Zr₂PtNi₃Si₄ (zirconium platinum nickel silicide) (space group #115) / vdW-DF2 / formation energy -0.56 eV/atom
intermetallic PtCo₈ (space group #139) / GGA-PBEsol / formation energy 0.00 eV/atom